Simulation summary

Q: What does TM give for vanadium substituting for Si (site 1 of 2) in two-layer pseudowollastonite (CaSiO₃) (C2/c) (1-in-6 replacement)?
A: The net magnetic moment of the simulation cell (spin only) is 0.999 Bohr magnetons and the largest local spin magnetic moment μ_spin is 0.917 Bohr magnetons.

Task: estimate the PBEsol+SOC result for Ni substituting for Si (Ni_Si) in Si₂CN₄ (Aea2) (25% Ni-doped) (remark: doubtful: the moment doesn't fit the electron count, so bands are partly filled on this k-mesh).
Answer: net magnetic moment of the simulation cell (spin only) 2.217 Bohr magnetons, largest local spin magnetic moment μ_spin 1.290 Bohr magnetons and largest orbital moment magnitude on any atom 0.082 Bohr magnetons

Task: estimate the rVV10 result for a neutral Al vacancy (V_Al) in Ga₃AlSe₂S₂ (P3m1) (supercell of 32 atoms) (remark: doubtful: the moment doesn't fit the electron count, so bands are partly filled on this k-mesh).
Answer: net magnetic moment of the simulation cell (spin only) 0.558 Bohr magnetons and largest local spin magnetic moment μ_spin 0.046 Bohr magnetons

Task: estimate the WC result for Ni substituting for Nb in rhombohedral KNbO3 (R3m) (25% Ni) (remark: doubtful: the moment doesn't fit the electron count, so bands are partly filled on this k-mesh).
Answer: net magnetic moment of the simulation cell (spin only) 0.625 Bohr magnetons and largest local spin magnetic moment μ_spin 0.057 Bohr magnetons

Q: What does HLE17 give for P substituting for O in Ba2TiSnO6 (Fm-3m) (1 in 24)?
A: The net magnetic moment of the simulation cell (spin only) is 1 Bohr magnetons and the largest local spin magnetic moment μ_spin is 0.421 Bohr magnetons.

Task: estimate the r2SCAN meta-GGA result for Cu substituting for Rh in Rh2Pd13 (P-1) (1 in 4) (remark: doubtful: a missing or small moment may come from starting with too little spin, or none).
Answer: net magnetic moment of the simulation cell (spin only) 0.035 Bohr magnetons and largest local spin magnetic moment μ_spin 0.022 Bohr magnetons

Q: What does HLE17 give for a neutral F vacancy (V_F) (site 1 of 2) in PbGe₂F₆ (C2/m) (supercell of 36 atoms)?
A: The net magnetic moment of the simulation cell (spin only) is 0.994 Bohr magnetons and the largest local spin magnetic moment μ_spin is 0.230 Bohr magnetons.

Task: estimate the DFT (PBEsol) result for P substituting for O (P_O) in SrZnC₂O₆ (R-3) (1-in-24 replacement).
Answer: net magnetic moment of the simulation cell (spin only) 1 Bohr magnetons and largest local spin magnetic moment μ_spin 0.235 Bohr magnetons

Task: estimate the r2SCAN+rVV10 result for Fe substituting for Mg (4-fold site) in Mg2Mo3O8 (P63mc) (1 in 4).
Answer: net magnetic moment of the simulation cell (spin only) 4.004 Bohr magnetons

Q: What does DFT-LDA give for Ta substituting for W (Ta_W) in RbInW₂O₈ (P-3m1) (1-in-6 replacement)?
A: The net magnetic moment of the simulation cell (spin only) is 1 Bohr magnetons and the largest local spin magnetic moment μ_spin is 0.295 Bohr magnetons.

Q: What does AK13 give for a neutral Sc vacancy (V_Sc) (site 3 of 3) in YSc₆InN₈ (P4/mmm) (supercell of 32 atoms) (remark: doubtful: the moment doesn't fit the electron count, so bands are partly filled on this k-mesh)?
A: The net magnetic moment of the simulation cell (spin only) is 2.63 Bohr magnetons and the largest local spin magnetic moment μ_spin is 0.311 Bohr magnetons.

Task: estimate the r2SCAN-L result for Ge substituting for vanadium (Ge_V) in MgCuVO₄ (Cmcm) (1-in-6 replacement).
Answer: net magnetic moment of the simulation cell (spin only) 1 Bohr magnetons and largest local spin magnetic moment μ_spin 0.215 Bohr magnetons